{"formula": "SrY2F8", "sg": "P4/mmm", "case": "neutral F interstitial, 33-atom cell", "xc": "HSE06 hybrid DFT", "computed largest gap near E_F [eV]": 7.970, "computed energy gap between occupied and unoccupied states [eV]": 1.122, "total spin moment m_s of the cell [Bohr magnetons]": 1, "max. atomic spin moment m_s [Bohr magnetons]": 0.833}
{"formula": "ordered In0.2Al0.8As0.6Sb0.4", "sg": "Cm", "case": "(010) face, film thickness 6.3 Å", "xc": "DFT (PBEsol)", "computed minimum vertical band gap [eV]": 0.438}
{"formula": "YScAsTe", "sg": "R3m", "xc": "r2SCAN meta-GGA", "atomic volume [Å^3/atom]": 25.0}
{"formula": "BaGeAs", "sg": "P-6m2", "case": "(11-20) surface, 13.7 Å film", "xc": "DFT-LDA", "density of states within about 0.2 eV of the Fermi energy [states/eV per atom]": 0.291}
{"formula": "RhAsTe", "case": "(001) film, about 12 Å thick", "xc": "DFT (PBEsol)", "EA [eV]": 4.70}
{"formula": "AuAg4Ga", "sg": "Amm2", "case": "tin-on-gallium substitution, sublattice concentration 1/6", "xc": "DFT (PBEsol)", "density of states within about 0.4 eV of the Fermi energy [states/eV per atom]": 0.272}
{"formula": "ReCr2O6", "sg": "P4_2/mnm", "case": "(001) face, film thickness 9.0 Å", "xc": "HISS", "E_vac − E_VBM [eV]": 4.91}
{"formula": "Ag2ZnSiO4", "sg": "I-4", "xc": "DFT (PBEsol)", "remark": "doubtful: the gap is so narrow that the bands may be inverted", "harmonic average of the effective mass of holes over crystal directions [m0]": 2.054}
{"formula": "Hf2CrN3", "sg": "I4/mmm", "xc": "DFT (PBEsol)", "frequency of the lowest Γ-point optical mode (negative values denote imaginary frequencies) [cm-1]": 112.5}
{"formula": "Pd5CdP", "sg": "P4/mmm", "case": "selenium-on-phosphorus substitution, sublattice concentration 1/4", "xc": "r2SCAN meta-GGA", "substitutional energy [eV]": 1.23}
{"formula": "TaSn2", "sg": "P6222", "case": "(11-20) surface, 11.6 Å film", "xc": "OFR2", "work function φ [eV]": 4.15}
{"formula": "Co4PdNi", "sg": "P3m1", "xc": "PET-OMat-S (machine-learned potential)", "incompressibility [GPa]": 180}
{"formula": "Ta3NbMo2", "sg": "P4/mmm", "case": "(110) surface, 4.5 Å film", "xc": "r2SCAN meta-GGA", "mean nearest-neighbour (NN) spacing [Å]": 2.635, "separation of the film's two opposite outermost atomic planes [Å]": 2.158, "closest atom–atom distance [Å]": 2.601}
{"formula": "Mg3Y3AgZn2", "sg": "P-62m", "xc": "SevenNet-l3i5 (machine-learned potential)", "remark": "doubtful: it relaxed to a cell whose proportions differ from the given one's by over 8%", "atomic volume [Å^3/atom]": 23.2}
{"formula": "plutonium monosulfide", "sg": "Fm-3m", "xc": "rMS-RPBEl", "density of states within about 0.4 eV of the Fermi energy [states/eV per atom]": 2.784, "spin polarisation of the electronic states near the Fermi level [%]": 91.47, "max. atomic spin moment m_s [Bohr magnetons]": 5.445}
{"formula": "Mg2Zn3S3Te2", "sg": "R3m", "xc": "r2SCAN meta-GGA", "harmonic average of the effective mass of holes over crystal directions [m0]": 0.333}